Calculated properties

hybrid DFT (HSE06) gives okayamalite (Ca₂SiB₂O₇) a computed band gap of 7.72 eV.
DFT (r2SCAN) gives monoclinic W₃Al₂Si₄ (#5) a computed band gap of 0.00 eV.
DD-r2SCANH with spin-orbit coupling gives chalcopyrite copper aluminum selenide (#122) a computed band gap of 2.54 eV. Experiment gives CuAlSe2 (I-42d) a band gap of 2.7 eV (chalcopyrite, direct).
DFT (r2SCAN) predicts that triclinic In₈Al₁₆O₃₅(CO) (#1) has a computed band gap of 1.00 eV.
DFT (r2SCAN) gives monoclinic Sc₅Ge₂ (#15) a computed band gap of 0.00 eV.
hybrid DFT (HSE06) gives orthorhombic silicon(II) sulfide (#36) a computed band gap of 0.78 eV.
hybrid DFT (HSE06) predicts that tetragonal Zn₃BeS₄ (#121) has a computed band gap of 3.99 eV.
hybrid DFT (HSE06) predicts that chalcopyrite copper aluminium disulphide (#122) has a computed band gap of 3.15 eV. When CuAlS2 (I-42d) is measured, the band gap is 3.5 eV (chalcopyrite, 298 K).